Calculated properties

* AuVF6 (R-3), in the AgVF6 lattice: r2SCAN mean nearest-neighbor separation 1.877 Å, average of the 6 shortest interatomic distances from the Au site 2.375 Å
* Y3SiN (Cmcm), +1% biaxial strain in the (001) plane, other dimensions held: r2SCAN mean nearest-neighbor separation 2.559 Å, minimum first-shell distance around Y 2.429 Å, d_max from Y to its first coordination shell 2.486 Å
* ZrCrGe (I4/mmm), in the ZrVGe lattice: r2SCAN mean nearest-neighbor separation 2.634 Å, average of the 8 shortest interatomic distances from the Cr site 2.610 Å
* AgAl (P6/mmm), in the AgIn lattice: r2SCAN mean nearest-neighbor separation 2.892 Å, average of the 6 shortest interatomic distances from the Al site 2.899 Å
* AuZnGa2 (Cmcm), on the lattice of CuZnGa2: r2SCAN mean nearest-neighbor separation 2.433 Å, average of the 9 shortest interatomic distances from the Au site 2.565 Å
* Sc5Ag4Al (P4/mmm), (100) biaxial strain, ε∥ = +1.5%, ε⊥ = 0: r2SCAN mean nearest-neighbor separation 2.971 Å, minimum first-shell distance around Al 2.986 Å, d_max from Al to its first coordination shell 2.986 Å
* K2BaTa2O7 (I4/mmm), in the K2SrTa2O7 lattice: HSE06 mean nearest-neighbor separation 2.138 Å, average of the 12 shortest interatomic distances from the Ba site 2.817 Å
* fluorite-type PtSn2 (Fm-3m), +2.25% shear strain between [110] and [001]: r2SCAN mean nearest-neighbor separation 2.789 Å, minimum first-shell distance around Pt 2.789 Å, d_max from Pt to its first coordination shell 2.826 Å
* Rb2MnFeC6N6 (Fm-3m), +1% [111] uniaxial strain, lateral dimensions fixed: PBEsol mean nearest-neighbor separation 1.564 Å, minimum first-shell distance around Mn 1.915 Å, d_max from Mn to its first coordination shell 1.915 Å
* BaPd2Si (P63/mmc), in the BaCu2Si lattice: r2SCAN mean nearest-neighbor separation 2.680 Å, average of the 6 shortest interatomic distances from the Pd site 2.571 Å
* In3Te4 (R-3m), [11-20], [0001] shear strain component = +2.25%: r2SCAN+D3(BJ) mean nearest-neighbor separation 2.926 Å, minimum first-shell distance around Te 2.860 Å, d_max from Te to its first coordination shell 3.234 Å
* LiNbO3-type ZnGeO3 (R3c), -2.4% biaxial strain in the (11-20) plane, other dimensions held: r2SCAN mean nearest-neighbor separation 1.867 Å, minimum first-shell distance around O 1.843 Å, d_max from O to its first coordination shell 1.952 Å